First-principles data

[HISS] paramontroseite VO2 in Pnma, Na substituting for V, 1 in 8: net spin moment of the cell = 4 μB, largest spin moment on one atom = 0.865 μB
[AM05] Ba3NiO4 in R-3c, La substituting for Ba, 1 in 12: net spin moment of the cell = 7.001 μB, largest spin moment on one atom = 1.244 μB
[hybrid DFT (HSE06)] InGaAl2P4 in P2221, Si substituting for P (next to 4 Al), 1 in 16 (remark: doubtful): net spin moment of the cell = 1 μB
[MS-B86bl] yttrium fluoroselenide in P4/nmm, tetragonal, neutral vacant fluorine site (VF), 24-atom cell: net spin moment of the cell = 1 μB, largest spin moment on one atom = 0.112 μB
[r²SCAN+D3(BJ)-ATM] TiAg₂BaF₈ in P2/m, monoclinic, vanadium at the titanium position, 1 in 4: net spin moment of the cell = 1 μB, largest spin moment on one atom = 0.851 μB
[HSEsol] Rh4NiSi2 in R-3m, Al substituting for Si, 1 in 8 (remark: doubtful): net spin moment of the cell = 6.938 μB, largest spin moment on one atom = 1.276 μB
[DFT (r2SCAN)] FePtSb6 in C2/m, Ir substituting for Pt, 1 in 4 (remark: doubtful: the moment doesn't fit the electron count, so bands are partly filled on this k-mesh): net spin moment of the cell = 0.750 μB, largest spin moment on one atom = 0.669 μB
[rVV10] 1T-platinum disulfide, bismuth at the platinum position (BiPt), 1 in 9 (remark: doubtful: the moment doesn't fit the electron count, so bands are partly filled on this k-mesh): net spin moment of the cell = 0.828 μB, largest spin moment on one atom = 0.072 μB
[DFT (LDA)] chalcopyrite AgInS2 in I-42d, V substituting for Ag, 10% V (remark: doubtful: the moment doesn't fit the electron count, so bands are partly filled on this k-mesh): net spin moment of the cell = 3.471 μB, largest spin moment on one atom = 2.696 μB
[DFT (r2SCAN)] copper molybdate-III, fluorine at the oxygen position (FO) (next to 1 Cu and 1 Mo), 1 in 16 (remark: not the ground state): net spin moment of the cell = 3 μB, largest spin moment on one atom = 0.612 μB
[r²SCAN+D3(BJ)-ATM] Ba2ZrGeO6 in Fm-3m, neutral Ge vacancy, 40-atom cell (remark: doubtful: the moment doesn't fit the electron count, so bands are partly filled on this k-mesh): net spin moment of the cell = 3.333 μB, largest spin moment on one atom = 0.481 μB
[DFT (r2SCAN)] kesterite CZTS, molybdenum at the zinc position (MoZn), 1 in 4 (remark: doubtful: a missing or small moment may come from starting with too little spin, or none): net spin moment of the cell = 0.000 μB, largest spin moment on one atom = 0.000 μB